Simulation summary

LuYV2O8 [I-4m2] by HSE06 => theoretical Eg (direct) 4.48 eV, theoretical band gap with SOC 4.48 eV
AgTaO3 [R-3c] by r2SCAN with spin–orbit coupling => valence-band spin splitting 0.00 meV, valence-band spin-splitting constant 0.00 eV Å, energy separation of the spin-split conduction bands 0.00 meV, spin-splitting strength α in the conduction band 0.00 eV Å
CsLiSrBr4 [P21/m] by r²SCAN => r2SCAN band gap before spin-orbit correction 4.97 eV
hafnium monosilicide [Cmcm] by r²SCAN => electronic density of states N(EF) with SO coupling 0.21 per eV per atom, cohesive energy Ec including the spin-orbit interaction 6.19 eV atom⁻¹
C17H15BrN2O3 [P-1] by r2SCAN+rVV10 => E(VB) − E(VB−1) 0.01 eV
Ir2AlB2 [I4/mmm] by r²SCAN => electronic density of states N(EF) with SO coupling 0.41 per eV per atom, cohesive energy Ec including the spin-orbit interaction 6.20 eV atom⁻¹
Pt8Ga2Sb [C2/m] by r²SCAN => atomic volume 16.0 Å³/atom
LaZrPd2Sb2 [P-3m1] by r²SCAN => average La Bader charge 1.50 e, average Zr Bader charge 1.53 e, average Pd Bader charge -0.82 e, average Sb Bader charge -0.70 e
LaScAu4 [P4/mmm] by r²SCAN => imaginary part of the interband dielectric function at 3 eV 9.4, imaginary part of the interband dielectric function at 5 eV 12
CaLa2Rh [R-3m] by r²SCAN => ΔEf -0.42 eV atom⁻¹
Co(ClO4)2 [R-3] by r2SCAN+rVV10 shifted to the HSE06 gap => direct absorption onset at α = 1 μm⁻¹ 5.03 eV, theoretical absorption onset energy minus bandgap 0.13 eV, direct absorption onset at α = 10 μm⁻¹ 6.69 eV, coefficient of direct absorption for 589 nm light 0.00 per μm, ideal solar cell efficiency η (thickness L = 0.5 μm, direct absorption) 0.0 %
Hf2ZrFe2Pd2As4 [Pm] by r²SCAN => partial DOS of Hf 5d states at EF per eV and Hf atom 0.23, partial DOS of Zr 4d states at EF per eV and Zr atom 0.31, partial DOS of Fe 3d states at EF per eV and Fe atom 0.27, partial DOS of Pd 4d states at EF per eV and Pd atom 0.083, partial DOS of As 4s states at EF per eV and As atom 0.004, partial DOS of As 4p states at EF per eV and As atom 0.066
MgHfZrCu [P4mm] by r²SCAN => hyperbolic bandwidth 0.00 eV, avg. Im ε_inter for λ from 800 to 2500 nm 41
BaLaAl [Cmcm] by r²SCAN => aluminum 3p occupation number per atom 2.3, DOS-weighted average of E − EF over occupied Al 3p states -1.42 eV
ScTi2Zn6 [P6/mmm] by r²SCAN => fractional change in magnetic moment per fractional change in volume 2.01, bulk modulus 99.2 GPa
Cs2Ag2US4 [C2/m] by r2SCAN+rVV10 => total magnetic moment per atom 0.22 μ_B/atom
Hf2Al [P6_3/mmc] by r²SCAN => unscreened Drude plasma energy 3.82 eV, minimum unscreened ħω_p over polarizations 3.55 eV, lowest plasmon energy 16.71 eV, αs (opaque sample) 47 %, visible light transmission (VLT) through a 10 nm film 24 %, hyperbolic bandwidth 0.00 eV
ScMg2Al [Cmcm] by r²SCAN => DOS(EF) 0.57 per eV per atom
Sc6GaBi2 [P-62m] by r²SCAN => μ0M 0.32 T, spin polarization P at the Fermi energy -61 %
FeCuAl2 [Fm-3m] by r²SCAN => average Fe Bader charge -1.73 e, average Cu Bader charge -1.39 e, average Al Bader charge 1.56 e
C6H5N5 [Cc] by r2SCAN+rVV10 => bulk elastic modulus 22 GPa
BaSnAs2 [I-42d] by r2SCAN+rVV10 => atomic volume 31.1 Å³/atom
RaMg2Sb2 [P-3m1] by r2SCAN+rVV10 => NN Mg–Sb separation 2.89 Å, NN Ra–Sb separation 3.60 Å
Fe13O15 [P-1] by r2SCAN+U => iron 3d occupation number per atom 6.0, centre of gravity of the occupied Fe 3d states with respect to the top of the valence band -4.38 eV, oxygen 2p occupation number per atom 5.2, centre of gravity of the occupied O 2p states with respect to the top of the valence band -4.13 eV